1. AlH3(N(CH3)3) adsorbed on Al/Ni-terminated NiAl(110) precovered with 3.2 PF3 per nm², 0.94 nm² cell: rev-vdW-DF2 adsorbate net charge from Bader charge analysis 0.36 e, work-function difference between the surface with and without the adsorbate -1.75 eV, highest-frequency harmonic mode of the adsorbate 3097 cm-1